Computed values

monoclinic Ga₂O₃, Cr_Ga, charge 0, spin 3/2, on the Ga site with 6 O at a mean 2.00 Å, about Cs symmetry, nucleus: Ga with 4 O at 1.83 to 1.87 Å, 3.41 Å from the atom with the most spin, mean of 2 alike; r2SCAN on HSE06 geometries (remark: the isotropic part lacks core polarization; in a test radical the isotropic part was over 25% off the all-electron value); isotropic ⁶⁹Ga hyperfine coupling a: 8.30 MHz; axial ⁶⁹Ga hyperfine coupling b (A∥ = a + 2b): 0.65 MHz
GaN, V_Ga-B_Ga pair, charge -2, spin 1/2, about C1 symmetry, nucleus: Ga with 4 N at 1.93 to 1.99 Å, 1.99 Å from the atom with the most spin; PBEsol on HSE06 geometries (remark: the isotropic part lacks core polarization); isotropic ⁶⁹Ga hyperfine coupling a: -76.8 MHz; axial ⁶⁹Ga hyperfine coupling b (A∥ = a + 2b): -1.03 MHz